DFT results

Q: What does optB86b-vdW give for parallel bilayer ZnBr2 (CdI2 prototype) in the laterally shifted AbC BcA stacking (sites lettered from the bottom, anions in capitals) (remark: not checked against measurements)?
A: The ω_shear (rigid layers) is 13.1 1/cm and the layer-breathing mode (LBM) frequency for rigid layers is 28.7 1/cm.